Relaxed structures from a DFT study of interstitial H at the threading mixed (a+c) dislocation in AlN (P63mc)

They can include metastable forms and reference structures, such as a clean host or a free molecule. Learned potentials proposed many of the starting structures, and made any amorphous part.

The defect in the dipole's cell (Al336HN336, net moment 1 μB), relaxed in r2SCAN:
673
Lattice="18.421 -18.8895 1.8583 18.7425 18.8895 -2.6399 0 0 9.9566" pbc="T T T"
N 22.894 11.658 -1.54
N 16.698 11.762 -1.452
Al 27.483 7.234 -1.405
N 19.831 11.702 -1.415
Al 25.935 9.855 -1.267
N 21.572 14.378 -1.267
N 15.368 14.556 -1.301
Al 13.489 9.957 -1.166
N 18.504 14.425 -1.221
Al 24.431 7.208 -1.079
Al 26.065 4.578 -1.044
Al 15.106 7.214 -1.005
Al 22.873 9.873 -0.996
Al 24.462 12.522 -1.014
N 20.405 17.104 -0.953
Al 18.255 7.221 -0.885
Al 21.364 7.204 -0.91
Al 16.648 9.933 -0.938
Al 19.784 9.898 -0.886
Al 15.134 12.697 -0.91
N 17.332 17.174 -0.918
Al 27.889 2.022 -0.77
Al 16.831 4.521 -0.802
Al 19.954 4.522 -0.772
Al 23.032 4.521 -0.844
Al 18.305 12.606 -0.775
Al 21.409 12.572 -0.812
Al 24.839 1.851 -0.68
Al 34.49 0.987 -0.612
Al 31.398 1.234 -0.646
Al 18.676 1.823 -0.583
Al 21.761 1.821 -0.608
Al 20.097 15.29 -0.554
Al 17.027 15.35 -0.551
Al 29.56 -0.509 -0.508
Al 26.629 -0.799 -0.406
N 31.87 4.674 -0.292
Al 18.93 18.021 -0.24
Al 9.442 0.455 -0.07
Al 33.41 3.703 -0.076
Al 28.425 -3.454 0.009
N 7.095 4.413 -0.014
Al 6.555 0.779 0.061
Al 3.499 0.87 0.076
H 30.651 -3.905 0.174
Al 13.176 -3.682 0.235
N 28.982 4.639 0.335
N 8.832 7.097 0.293
Al 5.431 3.538 0.393
N 10.399 9.913 0.434
Al 30.272 -6.196 0.494
N 10.374 4.271 0.476
N 27.436 7.248 0.474
N 8.719 -4.669 0.636
Al 8.621 3.435 0.602
N 11.964 7.121 0.644
N 25.896 9.881 0.618
Al 11.765 -6.375 0.711
Al 30.552 3.869 0.744
Al 7.192 6.206 0.697
N 7.171 -7.277 0.795
N 26.051 4.557 0.836
N 24.412 7.21 0.808
N 13.522 9.956 0.752
Al 29.015 6.398 0.891
N 15.124 7.201 0.908
N 22.849 9.889 0.896
N 24.413 12.561 0.873
Al 10.253 -9.023 0.98
Al 10.273 -3.877 1.002
N 32.708 -1.504 0.996
N 13.676 4.415 0.959
N 23.042 4.508 1.049
Al 10.362 6.126 1.034
N 18.266 7.214 1.018
N 21.363 7.202 0.986
Al 27.469 9.005 1.044
N 16.663 9.934 0.97
N 19.779 9.907 1.013
N 15.17 12.707 1.002
N 27.939 1.951 1.115
N 16.852 4.5 1.106
N 19.971 4.509 1.128
N 18.295 12.627 1.129
N 21.377 12.599 1.085
Al 8.743 -6.417 1.206
N 5.827 -4.577 1.173
N 31.424 1.399 1.248
N 24.867 1.824 1.22
Al 11.936 8.979 1.179
N 34.516 1.07 1.293
N 12.501 1.614 1.327
N 15.604 1.766 1.311
N 18.698 1.804 1.319
N 21.786 1.803 1.292
Al 25.979 6.344 1.311
Al 13.529 11.791 1.345
N 20.049 15.327 1.346
Al 32.508 -3.276 1.432
N 29.563 -0.528 1.363
Al 27.62 3.741 1.392
Al 13.554 6.263 1.412
Al 24.407 8.984 1.374
N 16.984 15.374 1.354
N 7.798 -1.97 1.503
N 20.514 -0.905 1.524
N 23.593 -0.898 1.503
N 26.654 -0.831 1.487
Al 12.159 3.443 1.537
Al 22.925 6.306 1.545
Al 15.074 9.029 1.458
Al 22.913 11.651 1.548
N 4.734 -1.835 1.615
N 11.319 -1.331 1.633
N 14.349 -0.993 1.633
N 17.433 -0.916 1.564
Al 24.612 3.632 1.639
Al 16.711 6.32 1.595
Al 19.835 6.314 1.634
Al 18.219 9.017 1.587
Al 21.331 8.99 1.558
Al 16.698 11.731 1.61
N 22.322 -14.388 1.717
N 19.206 -14.338 1.739
Al 7.388 -3.751 1.734
N 19.231 -3.612 1.747
N 22.321 -3.617 1.719
Al 34.32 -0.745 1.674
Al 15.319 3.586 1.714
Al 21.546 3.612 1.749
Al 19.834 11.686 1.664
N 18.884 18.061 1.656
N 25.437 -3.591 1.769
Al 31.324 -0.494 1.793
N 9.415 0.486 1.792
Al 18.447 3.617 1.772
N 33.385 3.793 1.796
Al 21.563 14.356 1.818
Al 15.383 14.464 1.824
N 16.149 -14.272 1.9
N 20.928 -11.687 1.874
N 24.075 -11.739 1.926
N 22.541 -9.022 1.926
N 20.928 -6.317 1.867
N 24.049 -6.323 1.894
N 16.167 -3.633 1.861
N 28.577 -3.449 1.891
Al 23.369 0.918 1.929
Al 26.471 0.997 1.871
Al 29.576 1.384 1.925
Al 18.492 14.395 1.862
Al 18.843 -17.975 1.971
N 17.831 -11.645 1.979
N 19.423 -8.992 1.957
N 25.685 -9.032 2.039
N 17.835 -6.308 1.958
Al 4.405 -3.644 1.992
N 6.564 0.819 1.95
Al 14.126 0.837 2.007
N 3.519 0.899 1.974
Al 17.194 0.9 1.987
Al 20.278 0.908 1.968
N 16.338 -8.98 2.133
N 27.2 -6.264 2.052
N 13.15 -3.758 2.102
Al 33.04 2.014 2.061
Al 20.386 17.077 2.126
Al 20.731 -15.295 2.225
N 14.774 -6.341 2.185
Al 19.01 -1.801 2.202
Al 22.091 -1.799 2.171
Al 25.183 -1.762 2.174
Al 28.283 -1.631 2.167
Al 11.175 0.524 2.177
Al 17.322 17.135 2.16
Al 17.662 -15.255 2.312
N 14.765 -11.609 2.255
Al 15.943 -1.823 2.28
Al 9.488 -1.486 2.336
Al 6.351 -1.017 2.286
N 5.453 3.573 2.3
Al 22.47 -12.617 2.426
N 30.403 -6.137 2.421
Al 17.732 -4.505 2.449
Al 20.799 -4.507 2.367
Al 23.909 -4.499 2.379
Al 12.898 -1.968 2.395
Al 3.256 -0.922 2.351
Al 19.37 -12.58 2.458
Al 20.976 -9.903 2.509
Al 24.097 -9.932 2.546
N 13.264 -8.974 2.452
Al 19.397 -7.2 2.52
Al 22.495 -7.213 2.482
Al 27.085 -4.411 2.498
N 8.638 3.44 2.493
N 30.414 3.716 2.515
Al 17.895 -9.879 2.621
Al 25.633 -7.198 2.572
N 11.713 -6.344 2.59
N 7.218 6.223 2.605
Al 16.315 -12.536 2.651
N 11.724 -11.6 2.673
Al 27.238 -9.949 2.734
Al 16.339 -7.203 2.692
Al 14.715 -4.552 2.653
Al 8.196 1.596 2.653
Al 5.116 1.744 2.664
Al 2.037 1.806 2.676
Al 28.784 -7.119 2.828
N 10.146 -3.66 2.772
Al 31.957 4.615 2.823
N 28.954 6.364 2.772
Al 14.836 -9.856 2.884
N 10.203 -8.998 2.861
N 27.421 8.981 2.927
Al 13.293 -12.485 3.046
Al 13.294 -7.21 3.013
Al 30.542 -4.286 3.004
Al 7.098 4.375 3.048
N 10.417 6.125 2.957
N 8.688 -6.363 3.085
Al 11.704 -4.555 3.105
N 11.973 8.962 3.095
N 25.927 6.311 3.197
Al 11.786 -9.856 3.27
N 32.366 -3.336 3.26
N 27.522 3.666 3.258
N 13.583 6.246 3.322
N 24.369 8.967 3.263
N 13.558 11.792 3.258
N 12.141 3.452 3.429
N 22.886 6.281 3.439
Al 8.801 7.083 3.353
N 15.094 9.024 3.369
N 22.895 11.657 3.438
Al 10.262 -7.25 3.453
N 24.549 3.59 3.531
Al 29.083 4.621 3.45
N 16.708 6.305 3.501
N 19.813 6.297 3.535
N 18.22 9.015 3.49
N 21.312 8.984 3.454
Al 10.367 9.898 3.493
N 16.714 11.745 3.521
N 7.288 -3.664 3.599
N 34.279 -0.726 3.56
N 15.298 3.565 3.62
N 21.499 3.581 3.648
Al 10.416 4.297 3.559
Al 27.482 7.236 3.573
N 19.835 11.7 3.563
N 31.323 -0.524 3.663
N 18.414 3.591 3.676
Al 11.945 7.128 3.703
Al 25.935 9.855 3.712
N 21.571 14.378 3.713
N 15.385 14.492 3.717
Al 8.84 -4.627 3.754
N 23.322 0.88 3.831
N 26.429 0.948 3.775
N 29.54 1.316 3.816
Al 13.495 9.948 3.816
N 18.5 14.421 3.764
N 18.863 -17.939 3.872
Al 7.22 -7.26 3.893
N 4.338 -3.597 3.883
N 14.1 0.801 3.903
N 17.159 0.867 3.886
N 20.235 0.875 3.869
N 33.031 2.055 3.944
Al 26.065 4.577 3.935
Al 24.431 7.208 3.899
Al 13.653 4.457 4.02
Al 15.108 7.209 3.975
Al 16.655 9.922 4.042
Al 22.874 9.873 3.982
Al 24.462 12.522 3.965
N 20.403 17.101 4.028
N 20.749 -15.266 4.127
N 18.97 -1.834 4.101
N 22.056 -1.832 4.072
N 25.155 -1.8 4.076
N 28.259 -1.695 4.072
Al 32.694 -1.6 4.068
N 11.155 0.554 4.052
Al 23.033 4.52 4.134
Al 18.257 7.217 4.094
Al 21.365 7.203 4.069
Al 19.786 9.897 4.093
Al 15.15 12.646 4.081
N 17.326 17.159 4.062
N 17.67 -15.215 4.206
N 15.902 -1.862 4.176
N 9.431 -1.38 4.237
N 6.293 -0.962 4.189
Al 27.892 2.023 4.212
Al 16.831 4.519 4.177
Al 19.955 4.521 4.206
Al 18.307 12.601 4.205
Al 21.41 12.571 4.167
N 22.481 -12.595 4.328
Al 5.843 -4.599 4.271
N 17.689 -4.534 4.342
N 20.77 -4.53 4.266
N 23.894 -4.523 4.285
N 12.879 -2.023 4.274
N 3.202 -0.875 4.251
Al 31.408 1.246 4.342
Al 24.844 1.848 4.298
N 19.369 -12.558 4.354
N 20.97 -9.895 4.408
N 19.371 -7.209 4.416
N 22.484 -7.221 4.385
N 27.075 -4.455 4.415
Al 34.509 1.006 4.376
Al 12.502 1.68 4.397
Al 15.588 1.796 4.385
Al 18.677 1.822 4.395
Al 21.764 1.82 4.37
Al 17.006 15.338 4.44
Al 20.091 15.288 4.427
N 16.298 -12.509 4.537
N 17.873 -9.871 4.513
N 24.106 -9.928 4.453
N 25.639 -7.214 4.485
N 14.653 -4.587 4.537
Al 29.586 -0.508 4.464
N 8.145 1.66 4.543
Al 17.384 -17.02 4.601
N 27.262 -9.965 4.648
N 16.296 -7.216 4.581
Al 7.746 -2.044 4.602
Al 17.418 -0.892 4.642
Al 20.497 -0.888 4.601
Al 23.58 -0.879 4.581
Al 26.657 -0.811 4.57
N 1.994 1.848 4.575
N 5.075 1.791 4.563
N 28.808 -7.162 4.735
Al 4.707 -1.867 4.694
Al 11.291 -1.211 4.729
Al 14.337 -0.951 4.709
N 31.873 4.683 4.689
Al 18.921 18.016 4.737
Al 19.247 -14.366 4.822
Al 22.345 -14.416 4.791
N 14.797 -9.86 4.77
Al 19.221 -3.595 4.826
Al 22.308 -3.599 4.792
Al 25.428 -3.567 4.833
N 13.248 -12.497 4.924
N 13.236 -7.236 4.896
Al 20.922 -6.304 4.944
N 30.309 -4.338 4.875
Al 16.168 -3.606 4.947
Al 9.443 0.454 4.908
Al 33.412 3.712 4.904
Al 16.211 -14.304 4.993
Al 20.943 -11.698 4.953
Al 24.07 -11.749 4.995
Al 19.435 -8.989 5.039
Al 22.536 -9.018 5
Al 17.842 -6.294 5.042
Al 24.034 -6.308 4.967
N 11.619 -4.635 4.973
Al 28.614 -3.479 5.011
Al 6.557 0.779 5.039
N 7.095 4.412 4.963
Al 17.868 -11.656 5.065
Al 25.665 -9.031 5.105
Al 27.172 -6.255 5.12
Al 3.503 0.87 5.055
N 11.738 -9.878 5.151
Al 16.366 -8.977 5.222
Al 13.177 -3.682 5.213
Al 14.821 -11.627 5.348
N 10.203 -7.281 5.333
Al 14.796 -6.321 5.28
N 28.971 4.648 5.311
N 8.83 7.091 5.27
Al 30.335 -6.162 5.449
Al 5.431 3.538 5.371
N 10.391 9.895 5.407
Al 13.308 -8.985 5.547
N 10.374 4.269 5.453
N 27.433 7.252 5.453
N 8.72 -4.669 5.615
Al 8.621 3.433 5.58
N 11.963 7.116 5.621
N 25.894 9.882 5.596
Al 11.765 -6.374 5.689
Al 30.544 3.895 5.715
Al 7.191 6.204 5.674
N 13.514 9.95 5.735
Al 11.782 -11.624 5.772
N 7.171 -7.277 5.773
N 26.051 4.557 5.815
N 24.411 7.211 5.786
N 13.676 4.415 5.938
Al 29.011 6.405 5.871
N 15.123 7.2 5.888
N 16.661 9.933 5.95
N 22.848 9.89 5.874
N 24.411 12.562 5.852
Al 10.253 -9.022 5.958
Al 10.273 -3.877 5.981
N 32.677 -1.557 5.963
N 23.042 4.508 6.027
Al 10.36 6.123 6.012
N 18.266 7.214 5.998
N 21.362 7.203 5.964
Al 27.468 9.008 6.023
N 19.777 9.908 5.992
N 15.148 12.673 5.987
N 27.94 1.948 6.096
N 16.852 4.5 6.085
N 19.971 4.509 6.107
N 18.284 12.625 6.108
N 21.373 12.599 6.063
Al 8.743 -6.417 6.185
N 5.827 -4.577 6.152
Al 32.356 -3.373 6.155
N 31.435 1.363 6.239
N 24.868 1.822 6.198
Al 11.93 8.972 6.158
N 29.565 -0.55 6.34
N 34.513 1.043 6.28
N 12.501 1.614 6.305
N 15.604 1.766 6.289
N 18.698 1.804 6.297
N 21.786 1.804 6.27
Al 25.978 6.344 6.289
Al 13.494 11.794 6.319
N 20.026 15.324 6.325
N 16.917 15.363 6.332
Al 27.619 3.74 6.372
Al 13.554 6.262 6.39
Al 15.07 9.031 6.435
Al 24.406 8.985 6.353
N 17.343 -16.982 6.498
N 7.798 -1.97 6.481
N 17.433 -0.916 6.542
N 20.515 -0.905 6.501
N 23.594 -0.899 6.48
N 26.658 -0.842 6.465
Al 12.159 3.442 6.515
Al 22.925 6.306 6.523
Al 21.33 8.991 6.537
Al 22.91 11.653 6.527
N 4.734 -1.835 6.594
N 11.319 -1.331 6.611
N 14.349 -0.993 6.611
Al 34.292 -0.783 6.646
Al 24.612 3.631 6.617
Al 16.71 6.32 6.574
Al 19.835 6.314 6.613
Al 18.217 9.018 6.566
Al 16.687 11.732 6.596
Al 19.828 11.689 6.642
N 18.864 18.055 6.633
N 22.323 -14.388 6.695
N 19.209 -14.335 6.717
Al 7.387 -3.751 6.712
N 19.231 -3.612 6.725
N 22.322 -3.616 6.695
N 25.44 -3.592 6.738
Al 15.319 3.586 6.692
Al 21.545 3.612 6.727
Al 15.248 14.466 6.723
N 20.928 -6.317 6.845
N 16.167 -3.632 6.839
Al 31.322 -0.521 6.781
N 9.415 0.486 6.77
Al 26.471 0.992 6.847
Al 18.447 3.617 6.751
N 33.387 3.783 6.774
Al 18.453 14.395 6.834
Al 21.55 14.357 6.796
N 16.152 -14.267 6.879
N 20.928 -11.687 6.852
N 24.074 -11.74 6.904
N 19.424 -8.991 6.935
N 22.54 -9.022 6.904
N 17.835 -6.307 6.936
N 24.048 -6.324 6.872
N 28.615 -3.489 6.92
N 6.564 0.819 6.929
Al 20.277 0.908 6.946
Al 23.368 0.918 6.907
Al 29.581 1.373 6.897
Al 18.851 -17.971 6.95
N 17.832 -11.644 6.957
N 25.682 -9.036 7.016
N 27.193 -6.277 7.03
Al 4.403 -3.644 6.971
Al 14.126 0.837 6.986
N 3.518 0.898 6.953
Al 17.194 0.9 6.965
Al 33.041 2.002 7.035
N 16.338 -8.979 7.111
N 13.15 -3.758 7.08
Al 22.09 -1.799 7.148
Al 25.179 -1.764 7.149
Al 28.276 -1.638 7.144
Al 17.293 17.126 7.133
Al 20.372 17.076 7.102
Al 20.734 -15.294 7.204
N 14.766 -11.606 7.232
N 14.774 -6.341 7.163
Al 19.01 -1.8 7.18
Al 11.174 0.524 7.155
Al 17.666 -15.25 7.292
Al 20.798 -4.506 7.344
Al 15.943 -1.823 7.258
Al 9.488 -1.485 7.314
Al 6.349 -1.017 7.265
Al 3.253 -0.922 7.33
N 5.453 3.572 7.278
Al 19.371 -12.578 7.436
Al 22.47 -12.618 7.404
N 13.264 -8.973 7.43
N 30.371 -6.188 7.352
Al 17.732 -4.505 7.427
Al 23.904 -4.5 7.352
Al 12.898 -1.968 7.374
Al 20.976 -9.903 7.488
Al 24.095 -9.935 7.524
Al 19.396 -7.199 7.498
Al 22.493 -7.214 7.46
Al 27.047 -4.429 7.463
N 8.637 3.439 7.471
N 30.414 3.709 7.481
Al 16.316 -12.533 7.63
Al 17.895 -9.878 7.599
Al 25.626 -7.205 7.552
N 11.713 -6.343 7.568
Al 14.715 -4.551 7.631
Al 8.195 1.595 7.631
Al 5.115 1.743 7.643
N 7.217 6.22 7.583
N 11.723 -11.598 7.652
Al 27.233 -9.958 7.71
Al 16.34 -7.202 7.671
Al 2.035 1.804 7.655
N 10.202 -8.997 7.839
Al 28.772 -7.147 7.789
Al 30.261 -4.333 7.804
N 10.145 -3.66 7.751
Al 31.958 4.606 7.799
N 28.955 6.361 7.752
Al 14.837 -9.853 7.862
N 10.416 6.124 7.935
N 27.421 8.98 7.906
Al 13.295 -12.478 8.026
Al 13.293 -7.209 7.991
N 32.112 -3.471 8.009
Al 7.098 4.373 8.027
N 8.687 -6.362 8.063
Al 11.703 -4.555 8.083
N 11.966 8.962 8.076
Al 11.785 -9.854 8.248
N 27.523 3.668 8.238
N 25.926 6.311 8.175
N 24.369 8.967 8.242
N 13.52 11.818 8.24
N 13.582 6.247 8.301
Al 8.799 7.08 8.332
N 15.088 9.033 8.346
Al 10.261 -7.249 8.432
N 12.141 3.452 8.407
Al 29.089 4.616 8.43
N 22.885 6.282 8.418
N 21.31 8.985 8.433
N 34.227 -0.77 8.532
N 24.548 3.592 8.509
Al 10.416 4.297 8.538
N 16.706 6.308 8.479
N 19.811 6.299 8.513
N 18.214 9.021 8.469
Al 10.354 9.887 8.475
N 7.285 -3.664 8.578
N 15.298 3.566 8.599
N 21.498 3.582 8.626
Al 8.838 -4.626 8.733
N 31.294 -0.554 8.655
N 26.421 0.951 8.75
N 18.413 3.592 8.654
Al 11.945 7.128 8.682
N 20.233 0.876 8.847
N 23.318 0.882 8.808
N 29.532 1.307 8.785
N 18.863 -17.944 8.851
Al 7.218 -7.259 8.871
N 4.33 -3.597 8.862
N 14.099 0.802 8.881
N 17.158 0.867 8.864
N 33.022 2.043 8.915
N 22.047 -1.832 9.049
N 28.222 -1.689 9.043
Al 32.631 -1.67 9.04
N 11.155 0.554 9.03
Al 13.653 4.458 8.998
N 20.748 -15.268 9.106
N 18.966 -1.834 9.079
N 25.136 -1.8 9.052
N 17.669 -15.222 9.186
Al 5.838 -4.598 9.25
N 20.76 -4.531 9.244
N 15.9 -1.862 9.154
N 9.429 -1.379 9.215
N 6.289 -0.962 9.167
N 3.194 -0.876 9.229
N 19.368 -12.56 9.332
N 22.48 -12.597 9.306
N 17.686 -4.535 9.321
N 23.862 -4.527 9.258
N 12.878 -2.023 9.252
N 20.968 -9.897 9.387
N 24.101 -9.932 9.431
N 19.368 -7.21 9.394
N 22.477 -7.225 9.363
N 26.971 -4.472 9.367
Al 12.502 1.68 9.375
Al 15.587 1.797 9.363
N 16.297 -12.512 9.516
N 17.872 -9.872 9.491
N 25.623 -7.225 9.463
N 14.651 -4.588 9.515
N 8.143 1.66 9.522
N 5.072 1.79 9.542
Al 17.38 -17.031 9.579
N 27.255 -9.973 9.627
N 16.295 -7.217 9.559
N 29.954 -4.485 9.627
Al 7.744 -2.043 9.581
Al 17.416 -0.892 9.62
Al 20.492 -0.887 9.58
Al 23.567 -0.877 9.561
N 1.988 1.845 9.553
N 14.796 -9.862 9.748
N 28.777 -7.189 9.711
Al 4.701 -1.867 9.672
Al 11.29 -1.211 9.707
Al 14.335 -0.951 9.688
Al 19.246 -14.369 9.8
Al 22.344 -14.417 9.77
Al 19.215 -3.595 9.805
Al 22.291 -3.599 9.772
Al 25.375 -3.569 9.818
N 13.248 -12.501 9.904
Al 20.942 -11.699 9.931
N 13.235 -7.237 9.875
Al 20.918 -6.305 9.923
Al 24.024 -6.31 9.945
Al 16.166 -3.607 9.925
Al 16.211 -14.308 9.971
Al 24.068 -11.752 9.974
Al 17.867 -11.658 10.044
Al 19.434 -8.99 10.017
Al 22.533 -9.02 9.979
Al 17.84 -6.295 10.02
N 11.618 -4.635 9.951
N 11.738 -9.879 10.13
Al 25.659 -9.037 10.084
Al 27.147 -6.261 10.096
Al 16.365 -8.978 10.201
Al 14.821 -11.629 10.327
N 10.203 -7.281 10.311
Al 14.795 -6.321 10.258
Al 13.308 -8.986 10.525
Al 11.784 -11.626 10.751
N 17.331 -16.994 11.474
